DFT results

Formula; Case; Functional; Remark; Molar reaction entropy Δ_rS at T = 298 K and p = 1 bar [J/(mol K)]; ΔZPE_rxn [kJ/mol]
abstraction reaction Ga(C2H5)3 + OH → Ga(CH3CH)(C2H5)2 + H2O in the gas phase; -; ωB97X-D3(BJ); -; 15.9; 0.0
the gas-phase reaction Ru(EtCp)(dmpd) + Si(OH)4 → Ru(OSi(OH)3)(EtCp) + Hdmpd; "second reactant: a molecular model of a silanol, in a model with no Si-H; surface modeled: silica; Hdmpd: 2,4-dimethyl-1,3-pentadiene, dmpd: 2,4-dimethylpentadienyl"; ωB97X-D3(BJ); the new group bends back onto the metal, which a surface may not allow; 47.2; -3.1
insertion reaction SiHCl3 + SiH2 → SiH2ClSiHCl2 in the gas phase; -; ωB97X-D3(BJ); -; -137.8; 15.3
gas-phase ligand exchange Ir(acac)(CO)2 + AlI3 → IrI(CO)2 + Al(acac)I2; acac: acetylacetonate; ωB97X-D3(BJ); -; 22.7; -1.2
gas-phase oxidative addition Rh(EtCp) + SiH2Cl2 → Rh(SiH2Cl)(EtCp)Cl; -; ωB97X-D3(BJ); -; -187.4; 6.3
homogeneous gas-phase protolytic reaction between GeCl4 and CH3OH producing GeCl3OCH3 and HCl; -; ωB97X-D3(BJ); -; -0.4; -9.4